AgNiF$_3$ (R$\bar{3}$) by r2SCAN+U (remark: the magnetic order is undecided) → maximum local magnetic moment 1.74 μB, saturation magnetization 0.35 T, energy of the lowest non-ferromagnetic order relative to the ferromagnetic state 0.0 meV per magnetic atom